First-principles data

Within GW (G₀W₀@PBE), B1 ZnO (-0.5% (001) biaxial strain) is found to have a calculated energy gap of 2.14 eV. Experimentally, unstrained ZnO (wurtzite, P63mc) has a band gap of 3.37 eV. Within PBEsol, Ta5O12 (space group C2) is found to have a N(E) within ~0.4 eV of E_F of 0.260 states/eV per atom. PbFe2ZrO6 (space group R3) (+2% [0001] uniaxial strain) was studied in SevenNet-0 (machine-learned potential), where its atomic volume equals 12.6 Å³ per atom. GdGa2AlO6 (space group R3) (+1.5% [0001] uniaxial strain) was studied in PBEsol, where its magnetic moment equals 0.70 Bohr magnetons per atom.